At the r2SCAN level, a Ga atom (bonded to 4 O; to 5 O without the defect; 2.37 Å from the defect) at an O vacancy (charge +2; the missing O was bonded to 3 In and 1 Ga; nearest metals In at 2.2 Å, In at 2.3 Å, Ga at 2.4 Å, In at 2.5 Å and In at 3.3 Å) in a-InGaZnO (In:Ga:Zn = 2:1:1) (remark: not checked against measurements; a learned potential made the glass; without the cell's charged background, about 0.2 eV higher per unit of positive charge; with the core hole its sign may differ) shows a ΔEB(Ga 1s, initial state) with respect to the pristine-film Ga average of 0.70 eV and an initial-state Ga 1s core-level binding energy shift relative to the same atom in the defect-free structure of 0.50 eV.
According to HSE06, As substituting for Si near the interface of SiO2 on Si3N4 (z = 1.1 Å into a-SiO2 (z = 0 at interface 2), bonding neighbors: 1 N, 3 O) (remark: one site in one model; this method missed its lab check) has an isotropic 75As hyperfine parameter at the most spin-polarized atom in charge state 0 of 3701.5 MHz.
At the r2SCAN on HSE06 geometries level, a W dopant on an In site (W_In) in InGaZnO4 (indium gallium zinc oxide) in P2/m (Ga and Zn ordered in rows, charge +1, spin 1, on the In site with 6 O at a mean 2.19 Å, about C2h symmetry, nucleus: W with 6 O at 2.02 to 2.13 Å, part of the defect and with the most spin) (remark: transition-metal guests' couplings missed their lab check; sensitive to the k-mesh; rough, as it's sensitive to the k-mesh; the orbital term is left out, and may be large; the isotropic part lacks core polarization; in a test radical the isotropic part was over 25% off the all-electron value) shows a dipolar hyperfine constant T(¹⁸³W) (A∥ = A_iso + 2T) of 14.2 MHz.
According to r2SCAN on r2SCAN+rVV10 geometries, the adsorbed product of the step Pt(MeCp)Me3 → C9H15Pt* + H* (Pt(MeCp)Me3 dissociates at a C-H bond of the ring's methyl) on bare (111)-oriented platinum surface (surface coverage 0.94 nm⁻²) (remark: the program warned about the relaxation's electronic state; the product may have lower forms) has a Φ (with adsorbate) of 4.01 eV.
At the HSE06 on r2SCAN geometries level, an O atom (neighbours Ga at 1.86 Å (which has 4 O), Ga at 1.93 Å (5 O), Ga at 2.02 Å (5 O); 2.68 Å from the defect) at an O vacancy with one H 2.9 Å away (charge 0; as H on metal; the missing O was bonded to 3 Ga; the metals nearest to the vacant site are Ga at 1.4 Å, Ga at 1.8 Å, Ga at 2.6 Å, Ga at 3.4 Å and Ga at 3.5 Å) in amorphous Ga2O3 (remark: not checked against measurements; a learned potential made the glass; this form is never the stable one in HSE06) shows a Fermi contact coupling A_iso of ¹⁷O of -85.0 MHz, a ¹⁷O hyperfine principal value (smallest in magnitude) of -61.0 MHz, a ¹⁷O hyperfine principal value (intermediate in magnitude) of -62.0 MHz and a principal ¹⁷O HFCC (largest in magnitude) of -131 MHz.
At the r2SCAN+rVV10 level, SiH2Cl2 on the rutile GeO2 (110) surface, bare (molecular adsorption, coverage 0.93 nm⁻²) (remark: at best metastable, as a reacted form is lower in r2SCAN+rVV10) shows a slab deformation energy of 0.07 eV, an E_def(adsorbate) of 0.03 eV, an interaction energy (E_int) of the distorted fragments, adsorbate and surface of -0.95 eV, an Ec^nl contribution to E_ads of -0.40 eV, a change in zero-point vibrational energy on adsorption of 0.03 eV and an ω_max of the adsorbate (harmonic) of 2344 1/cm.
According to r2SCAN+rVV10, the ligand transfer F* + CF3COOH → CF3COO* + HF, which hands CF3COO to a top La atom (originally bonded to 9 F) on (0001)-oriented LaF3 surface (surface unit cell of 1.33 nm²) has a length of the O–La bond formed in the reaction, in the product geometry of 2.58 Å.
At the RPBE//rev-vdW-DF2 level, the reaction HCHO* → HCO* + H* on Mo(110) precovered with 10.7 O per nm² (1.12 nm² cell) (remark: the layer rearranges into a lower form than its reference; the layer has a lower arrangement that the search missed) shows an ETS − E(separately adsorbed products) of 0.98 eV.
According to HSE06 on r2SCAN geometries, cubic BN (F-43m) with C at 1.56% of the N positions and a dopant density of 1.3 × 10²¹ /cm³ (periodic dopant array, charge state q = 0, cell fixed to the undoped r2SCAN lattice, local symmetry 3m, no SOC) (remark: not checked against measurements; another form is close in energy, and other methods may prefer it) has a dopant-induced shift ΔE of the lowest-lying sublevel of the minority-spin valence-band edge of -0.210 eV, a minority-spin spectral weight of the lowest level of the split valence band edge of 25 %, a shift due to doping of the second-lowest minority-spin level arising from the splitting of the valence band maximum (VBM) of 0.128 eV, a VBM spectral weight in the second lowest of its split levels (minority spin) of 60 %, a shift on doping of the third-lowest level into which the valence band edge splits, minority spin of 1.575 eV and a spectral weight of the third-lowest level into which the valence band edge splits, minority spin of 8 %.
At the r2SCAN level, cubic ZnS (F-43m) with a 3.12% Al fraction on the Zn sublattice (8.0×10²⁰ cm⁻³) (periodic dopants in the neutral charge state, lattice vectors of the r2SCAN-relaxed undoped host, spin-orbit effects omitted) (remark: not checked against measurements; the sampled k-points may miss some valleys) shows a Fermi energy measured from the bottom of the conduction band in the dopant-free host with as many added electrons and a uniform neutralizing background of 1.013 eV.
At the r2SCAN+rVV10 level, the etch step (*Si)SnF3 → *SiF + SnF2(g) (SnF2 leaving; once the site has reacted with 2 F2; Sn in place of the reacting Si atom) on Si(100)-(2×1), with one F on each dimer atom (1.18 nm² cell) (remark: this method missed its lab check on barriers) shows a reaction barrier height of 0.71 eV and an overall Ea (max. rise from any state to a later one, incl. desorption) of 1.26 eV.
At the HSE06 ΔSCF on r2SCAN+rVV10 geometries level, an O atom (in a molecule with no bond to the surface; bonded to C and Si; one of 2 alike) of intact adsorbed (3-aminopropyl)triethoxysilane on silanol-terminated SiO2 (α-cristobalite, (101) face) with 4.9 single ≡Si–OH sites per nm² (surface coverage 0.61 nm⁻²) (remark: not checked against measurements) shows a core-level O 1s binding-energy shift (relative to O bonded to C and Si in gaseous APTES) of 0.16 eV.
At the rev-vdW-DF2 on r2SCAN+rVV10 geometries level, one Br atom on free-standing graphene with a divacancy whose 4 rim atoms each carry one H (remark: r2SCAN+rVV10 missed the one such barrier measured; the atom probably desorbs more easily than it passes; partly strain, at r2SCAN+rVV10's lattice constant) shows an Ea for sheet penetration from the landing site of 4.04 eV.
According to r2SCAN, an O atom (bonded to 2 Ga and 1 Zn; 3.55 Å from the defect) at interstitial H (charge -1; as a hydroxyl; nearest metals Zn at 2.4 Å, Ga at 2.4 Å, Ga at 2.4 Å, Ga at 2.5 Å and Ga at 2.7 Å) in amorphous In-Ga-Zn oxide (In:Ga:Zn = 1:4:1) (remark: not checked against measurements; a learned potential made the glass; metals trap two of the electrons, and in HSE06 such forms are almost never as stable as charge +1; includes a lasting rearrangement of the glass; without the cell's charged background, about 0.2 eV higher per unit of positive charge; with the core hole its sign may differ) has a ΔEB(O 1s, initial state) with respect to the pristine-film O average of 0.00 eV and an initial-state O 1s core-level binding energy shift relative to the same atom in the defect-free structure of -0.07 eV.
According to ωB97X-D3(BJ), the transition state for the gas-phase protolysis reaction Sn(CH3)4 + PH3 → Sn(CH3)3(PH2) + CH4 (reaction path with 2S+1 = 1) has a length of the Sn-C bond being cleaved of 2.40 Å, an order of the breaking tin-carbon bond from Mayer analysis of 0.52, a length of the H-P bond being cleaved of 1.93 Å, an order of the breaking hydrogen-phosphorus bond from Mayer analysis of 0.42, an incipient Sn–P bond distance of 2.99 Å and a Mayer bond order between the bond-forming Sn and P atoms of 0.33.
At the ωB97X-D3(BJ) level, the gas-phase reaction VCl4 + HI → VCl3I + HCl shows a V–Cl bond distance (reacting bond, first reactant) of 2.12 Å, a V–Cl Mayer bond order in the first reactant (reacting bond) of 1.20, a Hirshfeld partial charge on the V atom of the first reactant of 0.34 e, a H–I interatomic distance for the bond undergoing reaction in the second reactant of 1.61 Å and a H–I Mayer bond order in the second reactant (reacting bond) of 0.99.
At the r2SCAN on HSE06 geometries level, a vanadium dopant on an Al site in alpha-aluminum(III) oxide in R-3c (charge -1, spin 3/2, about C3 symmetry, nucleus: Al with 6 O at 1.81 to 1.98 Å, 3.52 Å from the atom with the most spin, mean of 3 alike) (remark: the isotropic part lacks core polarization) shows a ²⁷Al isotropic hyperfine coupling constant of 3.78 MHz and a b(²⁷Al) = (A∥ − A_iso)/2 of 0.55 MHz.
According to LDA on r2SCAN+rVV10 geometries, a slab model of the orthorhombic Pca21 ZrO2 (001) surface (free-standing, 6 cation layers) (polar axis [001], (1×2) surface cell of 53 Å² with 2 × (OH⁻ adsorbed on the P+ surface, H⁺ on the P− surface) and 1 Mg_Zr + 1 V_O, dopants at the slab center) (remark: not checked against measurements; the doped film is only metastable; includes a rearrangement of a face; sensitive to the arrangement of H; its sign can depend on which middle layer the dopants took) has a change in vacuum-level offset upon doping (positive-polarization face minus negative-polarization face) of -1.31 eV.
At the binary-encounter-Bethe (BEB) theory on G0W0 levels//ωB97X-D3(BJ) level, gaseous AlMe(SiMe3) (name: methyl(trimethylsilyl)aluminium) (remark: not checked against measurements) shows a Maxwellian electron-impact ionization rate coefficient at Te = 2 eV of 1.4e-15 m³/s, a Maxwellian electron-impact ionization rate coefficient at Te = 3 eV of 7.7e-15 m³/s, a Maxwellian electron-impact ionization rate coefficient at Te = 5 eV of 3.9e-14 m³/s and a Maxwellian electron-impact ionization rate coefficient at Te = 10 eV of 1.7e-13 m³/s.
According to r2SCAN+rVV10, the reaction ZnEt2 → ZnEt* + Et* (dissociative adsorption) on bare monoclinic ZrO2(-111) (1.33 nm² cell) has a ZPE contribution to the adsorption energy of the intact reactant of 0.00 eV and a zero-point correction to the reaction energy from the separated reactants to the product of -0.01 eV.
At the r2SCAN level, a Sc substitutional (Sc_Re) in Re (rhenium) in P6_3/mmc shows a Sc Bader charge of 1.49 e, a magnetic moment on the Sc atom of 0 μ_B, a V_rel of 4.8 Å^3 and a shortest Sc-Re interatomic distance of 2.80 Å.
According to harmonic transition-state theory on rev-vdW-DF2, the reaction Rh(CH2CHCHCH2)(Cp)* → Rh(Cp)* + CH2CHCHCH2* on Rh(111) precovered with 7.6 CO per nm² (1.57 nm² surface supercell) (remark: this method missed its lab check on clean surfaces' barriers; a lower path may have been missed; DFT didn't follow the whole path; may be too fast, as any rise to the separated fragments isn't counted) has a log10 of the probability of reaction per impinging gas molecule at 300 °C, provided the layer does not block it of 0.0.
According to DD-r2SCAN, In on Ga's site next to interstitial Ga in wurtzite GaN in P63mc (in its lowest form at each charge) (remark: not checked against measurements) has a lowest principal value of the elastic dipole tensor for q = +3, EF = E_VBM (positive = expansive) of 20.8 eV, a P2 (principal elastic dipole components ordered P1 ≤ P2 ≤ P3, positive = expansive), q = +3, EF = E_VBM of 30.7 eV and a maximum eigenvalue of the elastic dipole tensor Pij for q = +3 and EF = E_VBM (positive = expansive) of 32.9 eV.
At the RPBE ΔSCF on r2SCAN+rVV10 geometries level, a surface Pd atom (bonded to 9 Pd, and to Cl of the adsorbate; 0.1 Å above the adsorbate-free surface's top heavy atom; one of 6 alike) beside the adsorbed product of the step TiCl4 → TiCl3* + Cl* on bare Pd(111) (coverage 0.95 per nm²) (remark: its lab check passed, but had no case like this; the product may have lower forms) shows a Pd 3d5/2 binding energy (referenced to the Fermi level, calibrated to one measured line) of 334.86 eV and a Pd 3d5/2 CLS relative to the substrate component of -0.23 eV.
At the HSE06 level, Y,Cl-codoped polar orthorhombic ZrO2 (Pca2₁) with Y on 6.25% of cation sites and Cl on 3.12% of anion sites (zero stress, one Zr30Y2O62Cl2 special quasirandom structure (SQS)) (remark: not checked against measurements) shows a unit-cell dimension a of 5.312 Å, a cell length b of 5.111 Å and a cell length c of 5.126 Å.
At the RPBE//rev-vdW-DF2 level, the reaction AlH2(N(CH3)2)* → AlH2* + N(CH3)2* on Al-terminated Ni2Al3(10-11) (remark: this method puts whole depositions too far uphill) shows a reaction energy with each species adsorbed separately of 0.02 eV.
At the G0W0@ωB97X-D3(BJ)//ωB97X-D3(BJ) level, gaseous W(PF3)2 (name: bis(trifluorophosphine)tungsten) (remark: not checked against measurements) shows a binding energy of occupied level 1, counted from the highest, with levels of like energy grouped of 7.4 eV, a binding energy of occupied level 2, counted from the highest, with levels of like energy grouped of 7.9 eV, a binding energy of occupied level 3, counted from the highest, with levels of like energy grouped of 8.3 eV, a binding energy of occupied level 4, counted from the highest, with levels of like energy grouped of 8.9 eV, a binding energy of occupied level 5, counted from the highest, with levels of like energy grouped of 12.3 eV and a binding energy of occupied level 6, counted from the highest, with levels of like energy grouped of 12.6 eV.
According to PBEsol, Ag diffusion along the Σ11 (113)[1-10] symmetric tilt grain boundary in fcc Cu (remark: the same calculation in r2SCAN missed its lab check) has an energy difference between substitutional Ag and the most stable state of Ag there of 0.00 eV and a ΔE(Ag_Cu–V_Cu) vs. the lowest-energy Ag configuration there of 0.78 eV.
At the HSE06 level, an Ag dopant on a Si site (Ag_Si) in beta-trisilicon tetranitride in P6_3/m (charge +1, spin 2, about Cs symmetry, nucleus: Si with 4 N at 1.71 to 1.76 Å, 1.76 Å from the atom with the most spin, the higher in axial coupling's size of 2 such) (remark: the ground state is unsure; the isotropic part lacks core polarization) shows a Si-29 contact hyperfine constant of 7.68 MHz and an anisotropic part b of the silicon-29 hyperfine interaction (where A∥ = a + 2b) of -0.23 MHz.
According to r2SCAN+rVV10, the etch step *TaF3 + *F → TaF4(g) (the Ta is an adatom, and takes F from the terrace) on Ta(110) with a terrace F density of 3.3 per nm² (surface unit cell of 1.23 nm²) (remark: not checked against measurements; a lower path may exist; the open-shell product is less sure) has an overall activation barrier including product desorption (maximum energy increase from any state to a subsequent one) of 3.93 eV.
At the r2SCAN+rVV10//rev-vdW-DF2 level, the reaction Ni(dmap)2* + H* → Ni(dmap)* + Hdmap* on Ni/Si-terminated NiSi(111) (Hdmap: 1-dimethylamino-2-propanol, dmap: 1-dimethylamino-2-propoxide) (remark: the same calculation in rev-vdW-DF2 missed its lab check; the saddle is only one stage's, and another may be higher; the barrier may be far too high, as the path may not begin at the reactant's lowest pose; DFT didn't follow the whole path) shows an activation energy relative to the separately adsorbed reactants of 3.52 eV.
According to detailed balance with unit sticking on optB88-vdW//rev-vdW-DF2, TiCpCl3 adsorbed on Si/Ti-terminated C54-TiSi2(131) (axes a < b < c) (remark: the same calculation in rev-vdW-DF2 missed its lab check on binding energies; some starts fell apart, so it may be short-lived) has a log10 of the desorption rate constant in s⁻¹ at 200 °C of -11.6, a log10 of the desorption rate constant in s⁻¹ at 300 °C of -6.5 and a log10 of the desorption rate constant in s⁻¹ at 400 °C of -2.9.